Calculated properties

## intermediate structure of antiparallel bilayer SnSe2 halfway between its AbC-AcB and AbC-BaC states, under a normal load of 8 GPa, stacking sequence read from the bottom, uppercase = anion
rev-vdW-DF2 results
remark: not checked against measurements; sensitive to the choice of valence shells
relative stacking energy (enthalpy) with AbC AcB set to zero: 98.51 meV per unit cell
interlayer distance between facing atomic planes: 2.296 Å

## ZrO2 (polar orthorhombic, No. 29) doped with La and Ta on 6.25% and 6.25% of the cation sites respectively, (001) film, εxx = εyy = 0%, single SQS cell (Zr28La2Ta2O64)
LDA results
remark: not checked against measurements
lattice constant a: 5.230 Å
unit-cell edge b: 5.052 Å
lattice parameter c: 5.065 Å

## gaseous SnMe3Br, name: bromotrimethyltin
binary-encounter-Bethe (BEB) theory on Hartree-Fock orbitals with an ωB97M-V threshold results
remark: not checked against measurements
total ionisation cross section σ_ion for 10 eV electrons: 0.122 Å²
total ionisation cross section σ_ion for 12 eV electrons: 0.987 Å²
total ionisation cross section σ_ion for 15 eV electrons: 3.00 Å²
total ionisation cross section σ_ion for 20 eV electrons: 7.17 Å²
total ionisation cross section σ_ion for 30 eV electrons: 12.6 Å²
total ionisation cross section σ_ion for 50 eV electrons: 16.5 Å²

## interstitial H atom beneath the tetragonal MoSi2(112) surface with Si termination, 1.2 H atoms/nm², lowest-energy site 2.15–4.3 Å below the surface
r2SCAN+rVV10 on rescaled rev-vdW-DF2 geometries results
remark: the same calculation in rev-vdW-DF2 missed its lab check on pure metals
H solution energy relative to half a gas-phase H2 molecule (negative if exothermic): 0.96 eV
energy referenced to hydrogen adsorbed on the surface: 1.60 eV